{"formula": "orthorhombic Y3InO6", "sg": "No. 36", "case": "at a temperature of 300 K", "xc": "r²SCAN", "median mean free path of heat carriers [nm]": 19, "κ-weighted median phonon speed [km s⁻¹]": 2.7, "thermal-conductivity-weighted median phonon lifetime [ps]": 6.6}
{"formula": "orthorhombic PtSnS", "sg": "No. 29", "case": "at a temperature of 600 K", "xc": "r²SCAN", "median mean free path of heat carriers [nm]": 53, "κ-weighted median phonon speed [km s⁻¹]": 2.3, "thermal-conductivity-weighted median phonon lifetime [ps]": 19}
{"formula": "orthorhombic Mg3WN4", "sg": "No. 31", "case": "at a temperature of 300 K", "xc": "r²SCAN", "median mean free path of heat carriers [nm]": 210, "κ-weighted median phonon speed [km s⁻¹]": 3.4, "thermal-conductivity-weighted median phonon lifetime [ps]": 56}
{"formula": "rhombohedral Y2CBr2", "sg": "No. 166", "case": "at a temperature of 600 K", "xc": "r2SCAN+rVV10", "median mean free path of heat carriers [nm]": 17, "κ-weighted median phonon speed [km s⁻¹]": 2.6, "thermal-conductivity-weighted median phonon lifetime [ps]": 5.4}